DFT results

r2SCAN+rVV10 run on C6H4N3Cl (space group P-1) finished: occupation n_3p per Cl atom = 5.0, chlorine 3p band centre (filled states only, valence band top at zero) = -3.93 eV
r2SCAN meta-GGA run on LaPaGe2O8 (space group I-4m2, No. 119) finished: occupation n_2p per O atom = 4.8, oxygen 2p band centre (filled states only, valence band top at zero) = -1.91 eV
r2SCAN+rVV10 run on RuBi4Br2 (space group C2/m, No. 12) finished: occupation n_4d per Ru atom = 7.5, ruthenium 4d band centre (filled states only, valence band top at zero) = -1.94 eV, occupation n_6s per Bi atom = 1.9, bismuth 6s band centre (filled states only, valence band top at zero) = -10.39 eV, occupation n_6p per Bi atom = 2.8, bismuth 6p band centre (filled states only, valence band top at zero) = -2.59 eV
r2SCAN+rVV10 run on Ta2RhSe6 (space group C2/m) finished: occupation n_4d per Rh atom = 8.1, occupied Rh 4d band centre relative to EF = -2.07 eV, occupation n_5d per Ta atom = 3.8, occupation n_4p per Se atom = 4.3, occupied Se 4p band centre relative to EF = -3.08 eV